Calculated properties

1. fluorite-type Ga2Pt: DFT (PBEsol) theoretical density 10.70 g/cc, nearest-neighbor distance averaged over all atoms 2.564 Å, lattice parameter along the a axis 5.922 Å, average Ga-site bond length (4 nearest neighbors) 2.564 Å [observed: a = 5.92 Å (fluorite, 298 K)]
2. B2 KCl (Pm-3m): DFT (PBEsol) theoretical density 2.367 g/cc, nearest-neighbor distance averaged over all atoms 3.239 Å, lattice parameter along the a axis 3.740 Å, average K-site bond length (8 nearest neighbors) 3.239 Å [observed: KCl (sylvite, Fm-3m): density = 1.99 g/cm³ (specific gravity)]
3. trigonal AlP2Sc (P3m1): DFT (PBEsol) theoretical density 2.423 g/cc, nearest-neighbor distance averaged over all atoms 2.412 Å, lattice parameter along the a axis 4.002 Å, cell parameter along the c axis 6.616 Å, average P-site bond length (4 nearest neighbors) 2.462 Å
4. B2 AlCo (Pm-3m), [001] axis strained uniaxially by -2%: DFT (PBEsol) theoretical density 6.399 g/cc, nearest-neighbor distance averaged over all atoms 2.438 Å, minimum first-shell distance around Co 2.438 Å, maximum first-shell Co–neighbour separation r_max 2.438 Å, average strain perpendicular to the loading direction 0.582 % [observed: unstrained AlCo (B2, Pm-3m): density = 6.14 g/cm³ (from lattice parameters)]